PBEsol predicts that diffusion of the Si self-interstitial along the coincidence interface of tetragonal WSi2(110) with Si-terminated 3C-SiC(111) (4:9 heterointerface supercell, azimuthal angle 0.2°, misfit strain of -1.7% and -2.5% accommodated in SiC) (remark: the same calculation in r2SCAN missed its lab check; an idealized interface) has a segregation energy relative to the same defect in bulk WSi$_{2}$ (negative = favourable) of -3.90 eV.

r2SCAN predicts that diffusion of the pair of substitutional S and a vacancy on Si sites along the (211) twin boundary in C11b WSi2 (remark: not checked against measurements) has a segregation energy relative to the same defect in bulk WSi$_{2}$ (negative = favourable) of -1.72 eV.

RPBE predicts that diffusion of the interstitial C along the coincidence interface of tetragonal WSi2(110) with Ti-terminated TiN(111) (4:9 heterointerface supercell, azimuthal angle 0.2°, misfit strain of 1.2% and 0.4% accommodated in TiN) (remark: the same calculation in r2SCAN missed its lab check; an idealized interface) has a segregation energy relative to the same defect in bulk WSi$_{2}$ (negative = favourable) of -3.38 eV.